First-principles data

formula & system & theory & remark & initial-state chemical shift of the Zn 1s binding energy from its mean in the defect-free film [eV] & ΔEB(Zn 1s, initial state) with respect to the same site in the defect-free cell [eV] \\
\hline
a-InZnO (In:Zn = 1:5) & Zn atom (bonded to 4 O; 2.44 Å from the defect) at interstitial H (charge -1; as a hydroxyl; nearest metals Zn at 2.4 Å, Zn at 2.4 Å, In at 2.6 Å, Zn at 2.7 Å and In at 2.9 Å) & DFT-r2SCAN & not checked against measurements; a learned potential made the glass; it may ionize in a larger cell; metals trap two of the electrons, and in HSE06 such forms are almost never as stable as charge +1; without the cell's charged background, about 0.2 eV higher per unit of positive charge; with the core hole its sign may differ & -0.17 & 0.12 \\
a-GaZnO (Ga:Zn = 1:2) & Zn atom (neighbours O at 1.91, 1.97 and 2.03 Å; H at 1.66 Å; nearest metal Zn at 2.83 Å; 1.66 Å from the defect) at an O vacancy holding one H (charge +1; as H on metal; the missing O was bonded to 4 Zn; nearest metals Zn at 1.7 Å, Zn at 1.9 Å, Zn at 2.1 Å, Zn at 2.4 Å and Zn at 3.4 Å) & DFT-r2SCAN & not checked against measurements; a learned potential made the glass; without the cell's charged background, about 0.2 eV higher per unit of positive charge; with the core hole its sign may differ & 0.85 & 0.79 \\
a-GaZnO (Ga:Zn = 1:5) & Zn atom (bonded to 4 O; 3.84 Å from the defect) at interstitial H (charge -1; as a hydroxyl; nearest metals Zn at 2.4 Å, Zn at 2.5 Å, Zn at 2.5 Å, Zn at 2.8 Å and Zn at 3.1 Å) & DFT-r2SCAN & not checked against measurements; a learned potential made the glass; it may ionize in a larger cell; metals trap two of the electrons, and in HSE06 such forms are almost never as stable as charge +1; without the cell's charged background, about 0.2 eV higher per unit of positive charge; with the core hole its sign may differ & 0.22 & 0.07 \\
amorphous oxide with a metal composition of In:Ga:Zn = 1:2:1 & Zn atom (neighbours O at 1.99, 1.99, 2.01 and 2.08 Å; nearest metal Ga at 2.80 Å; 2.92 Å from the defect) at interstitial H (charge +1; as a hydroxyl; nearest metals Ga at 2.5 Å, Ga at 2.5 Å, Zn at 2.9 Å, In at 3.0 Å and In at 4.0 Å) & DFT-r2SCAN & not checked against measurements; a learned potential made the glass; includes a lasting rearrangement of the glass; without the cell's charged background, about 0.2 eV higher per unit of positive charge; with the core hole its sign may differ & 0.42 & 0.33 \\
a-InZnO (In:Zn = 1:1) & Zn atom (bonded to 4 O; 3.87 Å from the defect) at interstitial H (charge +1; as a hydroxyl; nearest metals Zn at 2.5 Å, Zn at 2.5 Å, In at 2.6 Å, Zn at 2.9 Å and Zn at 2.9 Å) & DFT-r2SCAN & not checked against measurements; a learned potential made the glass; without the cell's charged background, about 0.2 eV higher per unit of positive charge; with the core hole its sign may differ & 0.19 & 0.01 \\
a-GaZnO (Ga:Zn = 5:1) & Zn atom (bonded to 3 O; 3.92 Å from the defect) at an O vacancy holding one H (charge +1; as H on metal; the missing O was bonded to 3 Ga; nearest metals Ga at 1.7 Å, Ga at 1.8 Å, Ga at 2.6 Å, Ga at 3.3 Å and Ga at 3.4 Å) & DFT-r2SCAN & not checked against measurements; a learned potential made the glass; includes a lasting rearrangement of the glass; without the cell's charged background, about 0.2 eV higher per unit of positive charge; with the core hole its sign may differ & 0.25 & 0.05 \\
amorphous In-Zn oxide (In:Zn = 1:2) & Zn atom (bonded to 4 O; 2.11 Å from the defect) at an O vacancy (charge 0; the missing O was bonded to 2 In and 2 Zn; nearest metals Zn at 2.1 Å, Zn at 2.2 Å, In at 2.3 Å, In at 2.6 Å and Zn at 3.3 Å) & DFT-r2SCAN & not checked against measurements; a learned potential made the glass; with the core hole its sign may differ & 0.09 & -0.32 \\
a-InGaZnO4 model prepared by cooling at 270 K/ps & Zn atom (bonded to 4 O; 3.78 Å from the defect) at an O vacancy with one H 4.0 Å away (charge +1; as H on metal; the missing O was bonded to 1 In and 2 Zn; the metals nearest to the vacant site are Zn at 1.8 Å, In at 2.2 Å, Zn at 2.3 Å, In at 2.8 Å and Ga at 3.1 Å) & DFT-r2SCAN & not checked against measurements; a learned potential made the glass; includes a lasting rearrangement of the glass; without the cell's charged background, about 0.2 eV higher per unit of positive charge; with the core hole its sign may differ & 0.26 & -0.23 \\
amorphous oxide with a metal composition of In:Ga:Zn = 1:3:6 & Zn atom (bonded to 4 O; 3.50 Å from the defect) at interstitial H (charge -1; as a hydroxyl; nearest metals Zn at 2.4 Å, Ga at 2.4 Å, Zn at 2.5 Å, Zn at 2.6 Å and Ga at 2.6 Å) & DFT-r2SCAN & not checked against measurements; a learned potential made the glass; metals trap two of the electrons, and in HSE06 such forms are almost never as stable as charge +1; includes a lasting rearrangement of the glass; without the cell's charged background, about 0.2 eV higher per unit of positive charge; with the core hole its sign may differ & 0.08 & -0.17 \\
amorphous oxide with a metal composition of In:Ga:Zn = 2:1:3 & Zn atom (bonded to 4 O; 3.25 Å from the defect) at an O vacancy (charge +2; the missing O was bonded to 3 In and 1 Zn; nearest metals In at 2.2 Å, Zn at 2.4 Å, In at 2.4 Å, In at 2.5 Å and Zn at 2.8 Å) & DFT-r2SCAN & not checked against measurements; a learned potential made the glass; without the cell's charged background, about 0.2 eV higher per unit of positive charge; with the core hole its sign may differ & 0.18 & 0.31 \\
amorphous Ga-Zn oxide (Ga:Zn = 1:1) & Zn atom (bonded to 4 O; 3.64 Å from the defect) at interstitial H (charge +1; as a hydroxyl; nearest metals Ga at 2.4 Å, Ga at 2.4 Å, Zn at 2.5 Å, Zn at 2.6 Å and Zn at 2.9 Å) & DFT-r2SCAN & not checked against measurements; a learned potential made the glass; without the cell's charged background, about 0.2 eV higher per unit of positive charge; with the core hole its sign may differ & 0.54 & 0.50 \\
amorphous oxide with a metal composition of In:Ga:Zn = 3:1:2 & Zn atom (bonded to 4 O; 2.74 Å from the defect) at interstitial H (charge +1; as a hydroxyl; nearest metals Zn at 2.4 Å, In at 2.5 Å, Zn at 2.7 Å, In at 2.8 Å and Ga at 2.8 Å) & DFT-r2SCAN & not checked against measurements; a learned potential made the glass; without the cell's charged background, about 0.2 eV higher per unit of positive charge; with the core hole its sign may differ & 0.33 & 0.20 \\
a-InZnO (In:Zn = 1:3) & Zn atom (bonded to 4 O; 3.27 Å from the defect) at an O vacancy with one H 4.1 Å away (charge -1; as H on metal; the missing O was bonded to 1 In and 3 Zn; the metals nearest to the vacant site are In at 1.4 Å, Zn at 1.8 Å, Zn at 2.1 Å, Zn at 2.7 Å and Zn at 3.3 Å) & DFT-r2SCAN & not checked against measurements; a learned potential made the glass; it may ionize in a larger cell; metals trap two of the electrons, and in HSE06 such forms are almost never as stable as charge +1; without the cell's charged background, about 0.2 eV higher per unit of positive charge; with the core hole its sign may differ & 0.18 & 0.00 \\
amorphous oxide with a metal composition of In:Ga:Zn = 1:1:2 & Zn atom (bonded to 4 O; 1.88 Å from the defect) at an O vacancy (charge +2; the missing O was bonded to 4 Zn; nearest metals Zn at 1.9 Å, Zn at 2.2 Å, Zn at 2.4 Å, Zn at 2.7 Å and Zn at 2.9 Å) & DFT-r2SCAN & not checked against measurements; a learned potential made the glass; without the cell's charged background, about 0.2 eV higher per unit of positive charge; with the core hole its sign may differ & 0.35 & 0.67 \\